Simulation summary

formula & symmetry & case & method & remark & electron work function [eV] \\
\hline
AlGa$_{4}$La & Cmcm & (1 1 0) surface, 8.6-Å-thick slab & DFT (r2SCAN) & - & 3.31 \\
Mo$_{2}$N$_{3}$Ta & P$\bar{3}$1m & (10$\bar{1}$0) surface, 4.3-Å-thick slab & hybrid DFT (HSE06) & - & 3.86 \\
BiNi & Cmcm & (1 0 0) surface, 5.5-Å-thick slab & HSE03+SOC & - & 4.05 \\
Ag$_{2}$Al$_{8}$Cu$_{3}$ & Cmmm & (1 1 0) surface, 13.7-Å-thick slab & DFT-PBEsol & - & 4.29 \\
AgBa$_{2}$Si & R3m & (11$\bar{2}$0) surface, 9.1-Å-thick slab & DFT (r2SCAN) & - & 2.42 \\
In$_{3}$Ti$_{2}$ & P4/m & (1 1 0) surface, 9.5-Å-thick slab & hybrid DFT (HSE06) & - & 4.16 \\
MoTi & Pmmn & (0 1 0) surface, 8.9-Å-thick slab & DFT-PBEsol & - & 4.51 \\
Ga$_{2}$Hf$_{2}$Pt & C2/m & (1 0 0) surface, 9.0-Å-thick slab & DFT-PBEsol & - & 4.28 \\
SbSe$_{4}$Ti & C2/m & 2D sheet, thickness 1 layer & r2SCAN+D3(BJ) & doubtful & 5.66 \\
Ni$_{2}$P$_{2}$Yb & I4/mmm & (1 0 0) surface, 7.7-Å-thick slab & hybrid DFT (HSE06) & - & 3.98 \\
InSn$_{3}$ & I4/mmm & (1 0 0) surface, 9.3-Å-thick slab & hybrid DFT (HSE06) & - & 3.99 \\
Ga$_{3}$MgPt & I4mm & (1 0 0) surface, 5.7-Å-thick slab & WC & - & 4.05 \\
Fe$_{2}$MnNi$_{2}$Pd & P4mm & (1 1 0) surface, 3.7-Å-thick slab & DFT-PBEsol & - & 4.67 \\
Cu$_{2}$Ru$_{3}$TaTi$_{4}$ & R3m & (11$\bar{2}$0) surface, 4.3-Å-thick slab & DFT-PBEsol & - & 4.20 \\
Pd$_{5}$Sc$_{4}$Zr & P4/mmm & (1 1 0) surface, 4.6-Å-thick slab & hybrid DFT (HSE06) & - & 3.36 \\
Ge$_{2}$MoZr$_{2}$ & P4/mbm & (1 0 0) surface, 10.2-Å-thick slab & hybrid DFT (HSE06) & - & 3.96 \\
Cr2FeAl & F-43m & (110) surface, 6.0 Å film & DFT-PBEsol & doubtful & 4.89 \\
Mg2Au9 & C2/m & (001) surface, 18.7 Å film & WC & - & 4.76 \\
NiPSc & Pnma & (1 0 0) surface, 12.5-Å-thick slab & OFR2 & - & 4.55 \\
La$_{2}$Y$_{3}$ & R$\bar{3}$m & (11$\bar{2}$0) surface, 7.2-Å-thick slab & HSE12 & - & 2.93 \\
IrNiScY & F$\bar{4}$3m & (1 1 0) surface, 9.2-Å-thick slab & DFT-PBEsol & - & 3.49 \\
CGaMo$_{2}$ & R3m & (11$\bar{2}$0) surface, 7.5-Å-thick slab & hybrid DFT (HSE06) & - & 3.88 \\
FeNi$_{2}$Pt & I$\bar{4}$m2 & (1 0 0) surface, 5.4-Å-thick slab & DFT (r2SCAN) & - & 4.84 \\
CNP$_{2}$Ti$_{4}$ & P$\bar{3}$m1 & (11$\bar{2}$0) surface, 4.7-Å-thick slab & DFT-PBEsol & - & 4.07 \\